Computed values

formula; symmetry; method; remark; formation energy referenced to the Immm phases of CaMg5Ga2 and CaMg5Al2 [meV atom⁻¹]
CaMg5AlGa intermetallic; C2/c, No. 15; DFT-HSE06; doubtful: the cell and its end members may not have kept one structure; 7.571
Ca2Mg10AlGa3 intermetallic; C2, No. 5; DFT-r2SCAN; doubtful: the cell and its end members may not have kept one structure; 3.512